Computed values

1. bare α-Al2O3(0001), surface Al atom (bonded to H and 3 O; 0.5 Å above the adsorbate-free surface's top heavy atom) beside reacted SiH3(NiPr2) (split into C6H16NSi (on Al and O) and H (on Al)), coverage 0.73 per nm²: PBEsol ΔSCF on r2SCAN+rVV10 geometries (remark: its lab check passed, but had no case like this; other products may be lower) Al 2p3/2 binding energy shift relative to the substrate peak -1.09 eV